First-principles data

At the r²SCAN+rVV10 level, one Ir adatom on the Cu(110) surface biaxially compressed by 3% (remark: the adatom is metastable, as it's lower once it enters or rearranges the surface; the adatom is partly embedded, or the surface buckles under it) shows an exchange-reaction energy with a surface atom of -0.315 eV. At the r²SCAN+rVV10 level, an isolated W adatom on 2 ML of pseudomorphic Pd on Mo(110) (remark: a lower site may have been missed; the adatom is metastable, as it's lower once it enters or rearranges the surface; the adatom is partly embedded, or the surface buckles under it; the added element's arrangement is assumed) shows an exchange-reaction energy with a surface atom of -1.225 eV. At the RPBE level, a Mn adatom on Fe(100) (remark: functionals disagree on its spin) shows an exchange-reaction energy with a surface atom of -0.340 eV.